{"formula": "orthorhombic AuTa4", "sg": "Fmmm, orthorhombic", "case": "-2% biaxial strain in the (010) plane", "xc": "PET-OMAD-S (machine-learned potential)", "volume [Å³ per atom]": 17}
{"formula": "MgIrRhAl", "sg": "F-43m", "xc": "hybrid DFT (HSE06)", "volume [Å³ per atom]": 14}
{"formula": "tetragonal Sn2Ir2Sm", "sg": "I4/mmm, tetragonal", "xc": "hybrid DFT (HSE06)", "volume [Å³ per atom]": 22}
{"formula": "tetragonal V2YLaO8", "sg": "I-4, tetragonal", "case": "-3% biaxial strain in the (100) plane", "xc": "DFT (PBEsol)", "volume [Å³ per atom]": 12}
{"formula": "monoclinic YLaLi2Te4", "sg": "P2/m, monoclinic", "xc": "DFT (PBEsol)", "volume [Å³ per atom]": 29}
{"formula": "rhombohedral InHf2N", "sg": "R-3m, rhombohedral", "xc": "HSE03", "volume [Å³ per atom]": 17}
{"formula": "tetragonal TlO", "sg": "I4/mmm, tetragonal", "xc": "DFT (r2SCAN)", "volume [Å³ per atom]": 20}
{"formula": "orthorhombic CoYLa", "sg": "Immm, orthorhombic", "case": "at 4 GPa", "xc": "hybrid DFT (HSE06)", "volume [Å³ per atom]": 24}